bare amorphous InGaZnO4 substrate, surface O atom (bonded to Ga and In, and to Si of the adsorbate; 0.1 Å below the adsorbate-free surface's top heavy atom) beside intact adsorbed trisilylamine, adsorbate coverage of 0.86 per nm²; PBEsol ΔSCF on r2SCAN+rVV10 geometries (remark: its lab check passed, but had no case like this; one small patch, and a learned potential made the glass; at best metastable, as a reacted form is lower); BE(O 1s) relative to E_vac of the surface prior to adsorption (single-line experimental calibration) 536.94 eV; oxygen 1s core-electron binding energy shift (ΔCEBE) from the same level in the substrate 0.85 eV
(2×1)-reconstructed Si(100) surface with each dimer capped by one NH2 and one H and all NH2 on the same side of the row, loss peak (mostly the scissor of NH2 bonded to Si) in the infrared difference spectrum (after less before, reacting groups only, field normal to the surface, 20 cm-1 line width) of the step N-H* + MoO2Cl2 → N-MoO2Cl* + HCl, A_cell = 1.2 nm²; r2SCAN+rVV10 (remark: the product may have lower forms); harmonic normal-mode frequency 1569 cm^-1
δ-TiN, He(i) diffusion, path: the lowest for long-range travel; DFT (r2SCAN) (remark: not checked against measurements); diffusion barrier 0.78 eV; migration volume (positive if pressure raises the barrier) 2.2 Å^3; strain derivative of the migration barrier for biaxial strain in the (001) plane (tensile positive), minimum over orientations -240 meV/%; maximum ∂Em/∂ε_biax over orientations, (001) plane, tensile strain positive 25 meV/%; minimum strain derivative of the migration barrier over orientations, uniaxial stress along [100] (tensile strain positive) -99 meV/%; maximum strain derivative of the migration barrier over orientations, uniaxial stress along [100] (tensile strain positive) 119 meV/%
Ti2Rh (space group #139); DFT (r2SCAN) (remark: not checked against measurements); ħ²ω_p² (Drude, E ∥ a) 18.8 eV²; square of the intraband plasma energy along the c axis 10.5 eV²
unimolecular decomposition of gaseous Ir(PH3)⁺ to PH3⁺ and atomic iridium; ωB97M-V//ωB97X-D3(BJ) (remark: not checked against measurements; includes a large, rough spin-orbit shift); dissociation energy at 0 K 4.54 eV
reaction Cu(acac)2(g) + 2 [AlI3]2(g) + 4 H2(g) → CuAl2(s) + 2 Al(acac)I2(g) + 8 HI(g), acac: acetylacetonate; rev-vdW-DF2 (remark: this method missed its lab check, putting depositions too far uphill); ΔE_elec of reaction 3.34 eV; reaction free energy at 200 °C with each gas at 1 bar 0.96 eV; reaction free energy at 300 °C with each gas at 1 bar 0.52 eV; reaction free energy at 400 °C with each gas at 1 bar 0.10 eV
low-cristobalite SiO2 (101) facet terminated by single silanols at 4.9/nm², C atom (in C7H11Ru; bonded to 3 H and C; one of 2 alike) of the adsorbed product of the step O-H* + Ru(EtCp)(dmpd) → O-Ru(dmpd)* + EtCpH (dmpd = 2,4-dimethylpentadienyl), adsorbate coverage of 0.61 per nm²; PBEsol ΔSCF on r2SCAN+rVV10 geometries (remark: not checked against measurements; the product may have lower forms); core-level C 1s binding-energy shift (relative to C bonded to 3 H and C in gaseous Ru(EtCp)(dmpd), 1.52 Å from its heavy neighbour) 0.19 eV
Si dangling bond (backed by two Si and one O) with added Br near the interface of HfO2/SiO2 on Si(001), d = 0.6 Å into Si, interface 1: upper Si(001)/SiO2; DFT (r2SCAN) (remark: one site in one model; the site was built around H, so may be tight; a lower structure may be missing; not checked against measurements); defect passivation energy with chemical potentials set by Br2 molecules (Fermi energy at Si midgap, negative if exothermic) -2.02 eV; energy change on passivation by HBr, giving off 1/2 H2, with the Fermi level at the centre of the silicon band gap (negative if energy is released) -1.49 eV